compound	system	method	remark	result
underdense amorphous InGaZnO₄ of density 5.24 g/cm³	Zn atom (with a share of the trapped electrons; neighbours O at 1.95 and 2.27 Å; H at 1.75 Å; nearest metal Ga at 2.32 Å; 1.75 Å from the defect) at an O vacancy holding one H (charge -1; as H on metal; the missing O was bonded to 1 In and 2 Zn; nearest metals Zn at 1.9 Å, In at 2.4 Å, Zn at 2.8 Å, Ga at 3.2 Å and Ga at 3.4 Å)	DFT (r2SCAN)	a learned potential made the glass; metals trap two of the electrons, and in HSE06 such forms are almost never as stable as charge +1	gain of s electrons in the atom's sphere (relative to the same atom without the defect) 0.13
methyl-terminated amorphous SiO₂ with residual OH (2.8 Si-CH₃ and 1.4 OH per nm²), a model of SiOCH	reaction [C4H11O3Si]* + Ru(tmm)(CO)3 → [C4H11O3Si]Ru(tmm)(CO)2* + CO (Ru(tmm)(CO)3 = tricarbonyl(trimethylenemethane)ruthenium) at a full inhibitor layer of butyltrihydroxysilane (bound by Si(nBu)(OH)3 → SiC4H11O3* + H*; 2.8 per nm²), 1.45 nm² cell, gas at 10 Pa	transition-state theory on rev-vdW-DF2//r2SCAN+rVV10	not checked against measurements; an unconfirmed saddle; one patch of a glass that a learned potential made; the slab may have a lower form; with estimated vibrations	log10 of the net rate per site in s⁻¹, ignoring competing reactions (150 °C) -17.3; log10 of the net rate per site in s⁻¹, ignoring competing reactions (250 °C) -14.1; log10 of the net rate per site in s⁻¹, ignoring competing reactions (350 °C) -11.9